Calculated properties

compound	symmetry	case	functional	remark	result
SrHfZn2	P4/mmm	(110) surface, 4.9 Å film	PBE	-	workfunction 3.15 eV
titanium(IV) sulfide	I4̄2d	(110) slab, 7.6 Å film	HSE06	doubtful: the cells may differ in a second way, such as a distortion that only some of them made, so their differences needn't come from the stated change	IP 7.11 eV
ordered InAl₀.₅Ga₀.₅S₃	R3	-	revPBE	-	theoretical maximum gap around the Fermi energy 1.006 eV; theoretical energy of the lowest unoccupied state relative to the highest occupied state 1.006 eV
MgSn	Pmmn	-	MACE-MPA-0 (machine-learned potential)	-	enthalpy of formation -0.09 eV per atom